Simulation summary

crystal	system	theory	remark	result
amorphous oxide with a metal composition of In:Ga:Zn = 1:3:6	Zn atom (with a share of the trapped electrons; neighbours O at 1.93 and 1.98 Å; nearest metal Zn at 2.47 Å; 1.63 Å from the defect) at an O vacancy with one H 4.2 Å away (charge -1; as H on metal; the missing O was bonded to 1 Ga and 3 Zn; the metals nearest to the vacant site are Zn at 1.4 Å, Zn at 1.4 Å, Zn at 1.6 Å, Zn at 3.4 Å and Zn at 3.4 Å)	r²SCAN ΔSCF	not checked against measurements; a learned potential made the glass; metals trap two of the electrons, and in HSE06 such forms are almost never as stable as charge +1; without the cell's charged background, about 0.2 eV higher per unit of positive charge	Zn 2p chemical shift in binding energy, referenced to the average of all Zn sites in the defect-free film 0.14 eV
amorphous oxide with a metal composition of In:Ga:Zn = 2:3:1	Zn atom (neighbours O at 1.93, 1.95 and 2.18 Å; H at 1.60 Å; nearest metal Zn at 2.82 Å; 1.6 Å from the defect) at interstitial H (charge -1; as H on metal; nearest metals Zn at 1.6 Å, Zn at 1.8 Å, In at 2.6 Å, Ga at 3.1 Å and Ga at 3.4 Å)	HSE06 ΔSCF on r²SCAN geometries	not checked against measurements; a learned potential made the glass; usually not the lowest form at this charge; includes a lasting rearrangement of the glass; without the cell's charged background, about 0.2 eV higher per unit of positive charge	Zn 2p chemical shift in binding energy, referenced to the average of all Zn sites in the defect-free film 0.70 eV
gallium zinc oxide (amorphous, 1 Ga per 1 Zn)	Zn atom (with a share of the trapped electrons; neighbours O at 1.94, 1.94 and 2.03 Å; nearest metal Ga at 2.36 Å; 5.75 Å from the defect) at interstitial H (charge -1; as a hydroxyl; nearest metals Ga at 2.4 Å, Zn at 2.5 Å, Zn at 2.5 Å, Ga at 2.8 Å and Ga at 3.0 Å)	r²SCAN ΔSCF	not checked against measurements; a learned potential made the glass; metals trap two of the electrons; without the cell's charged background, about 0.2 eV higher per unit of positive charge	Zn 2p chemical shift in binding energy, referenced to the average of all Zn sites in the defect-free film -0.65 eV
amorphous oxide with a metal composition of In:Ga:Zn = 5:1:6	Zn atom (neighbours O at 1.90, 1.95, 1.99 and 2.09 Å; nearest metal Zn at 2.89 Å; 2.65 Å from the defect) at interstitial H (charge +1; as a hydroxyl; nearest metals Zn at 2.5 Å, Zn at 2.5 Å, Zn at 2.5 Å, Zn at 2.6 Å and Zn at 2.8 Å)	LAK ΔSCF on r²SCAN geometries	not checked against measurements; a learned potential made the glass; includes a lasting rearrangement of the glass; without the cell's charged background, about 0.2 eV higher per unit of positive charge	Zn 2p chemical shift in binding energy, referenced to the average of all Zn sites in the defect-free film 0.00 eV
amorphous In-Zn oxide (In:Zn = 1:1)	Zn atom (neighbours O at 1.95, 1.98 and 2.02 Å; H at 1.62 Å; nearest metal Zn at 2.78 Å; 1.62 Å from the defect) at an O vacancy holding one H (charge -1; as H on metal; the missing O was bonded to 1 In and 2 Zn; nearest metals Zn at 1.7 Å, Zn at 1.9 Å, In at 2.1 Å, Zn at 3.3 Å and Zn at 3.5 Å)	LAK ΔSCF on r²SCAN geometries	not checked against measurements; a learned potential made the glass; it may ionize in a larger cell; metals trap two of the electrons, and in HSE06 such forms are almost never as stable as charge +1; without the cell's charged background, about 0.2 eV higher per unit of positive charge	Zn 2p chemical shift in binding energy, referenced to the average of all Zn sites in the defect-free film 0.36 eV
indium zinc oxide (amorphous, 1 In per 2 Zn)	Zn atom (neighbours O at 1.94, 1.96 and 2.01 Å; H at 1.66 Å; nearest metal Zn at 2.58 Å; 1.66 Å from the defect) at interstitial H (charge -1; as H on metal; nearest metals Zn at 1.7 Å, Zn at 1.7 Å, Zn at 2.6 Å, Zn at 2.7 Å and Zn at 2.9 Å)	LAK ΔSCF on r²SCAN geometries	not checked against measurements; a learned potential made the glass; usually not the lowest form at this charge; includes a lasting rearrangement of the glass; without the cell's charged background, about 0.2 eV higher per unit of positive charge	Zn 2p chemical shift in binding energy, referenced to the average of all Zn sites in the defect-free film 0.08 eV
indium zinc oxide (amorphous, 1 In per 5 Zn)	Zn atom (neighbours O at 1.89 and 1.98 Å; H at 1.66 and 1.80 Å; nearest metal Zn at 2.72 Å; 1.66 Å from the defect) at an O vacancy holding two H (charge 0; as two H on metals; the missing O was bonded to 4 Zn; nearest metals Zn at 1.7 Å, Zn at 2.0 Å, Zn at 2.1 Å, Zn at 2.6 Å and In at 3.1 Å)	LAK ΔSCF on r²SCAN geometries	not checked against measurements; a learned potential made the glass	Zn 2p chemical shift in binding energy, referenced to the average of all Zn sites in the defect-free film 0.55 eV
amorphous In-Ga-Zn oxide (In:Ga:Zn = 2:1:3)	metal with a share of the trapped electrons at interstitial H (charge -1; with two electrons trapped on metals)	HSE06 ΔSCF on r²SCAN geometries	not checked against measurements; a learned potential made the glass; without the cell's charged background, about 0.2 eV higher per unit of positive charge; most sites may ionize in a larger cell; some sites include a lasting rearrangement of the glass; most sites are probably less stable than at charge +1	Zn 2p core-level shift (CLS) averaged over 12 Zn sites and referenced to the mean Zn binding energy in the defect-free film -0.20 eV; Zn 2p CLS (min. of 12 Zn sites, site BE minus average Zn BE in the defect-free film) -0.50 eV; shift in Zn 2p core-electron binding energy (ΔCEBE) from the Zn average of the film without defects, maximum of 12 zinc sites 0.31 eV